{"formula": "low-density amorphous InGaZnO4 (5.53 g/cm³)", "case": "In atom (bonded to 5 O at 2.00 to 2.61 Å), undefected host, quenched structure no. 3", "xc": "r2SCAN with semicore states", "remark": "such values missed their lab check, which had only other elements; a learned potential made the glass; the sign means little, as η is near 1", "¹¹⁵In nuclear quadrupole coupling constant (C_Q) [MHz]": 407}